Compound, Symmetry, Method, Shear modulus [GPa], Young's modulus [GPa], Poisson ratio, Density [g/cm³], Hydrostatic bulk modulus [GPa], Universal anisotropy index
Ba3SrNb2O9, "P-3m1, no. 164", r²SCAN, 55.9, 141, 0.26, 5.86, 92.3, 0.56
Zr6Pt2P, P-62m, r²SCAN, 26.9, 76.0, 0.41, 9.01, 144, 1.6
Ti2CuGa, "P4/mmm, no. 123", r²SCAN, 65.6, 169, 0.28, 6.37, 130, 1.3
TiNiRhGe, "I-4m2, no. 119", r²SCAN, 60.0, 164, 0.36, 8.74, 200, 0.67
Pd2InSb, "P-6m2, no. 187", r²SCAN, 30.3, 83.6, 0.38, 9.23, 115, 2.6
ordered Ga0.75Al0.25N, "Pm, no. 6", r²SCAN, 118, 296, 0.25, 5.45, 201, 0.12
La2Pd6AuB, C2/m, r²SCAN, 27.4, 75.6, 0.38, 9.81, 99.4, 4.6
BiMgTeO6, P-31c, r²SCAN, 77.9, 197, 0.26, 6.83, 138, 0.32
ordered Y3PtTe1.5S0.5, "C2/m, no. 12", r²SCAN+rVV10, 33.8, 87.5, 0.30, 7.00, 71.3, 0.64
Pd3AuSn2, P-3m1, r²SCAN, 20.9, 59.6, 0.43, 12, 137, 2.0
Y6GaSe3S2, C2/m, r²SCAN, 49.9, 124, 0.24, 5.33, 79.6, 0.95
YAg2CuF8, "P-1, no. 2", r²SCAN, 23.3, 63.5, 0.36, 5.32, 74.9, 0.89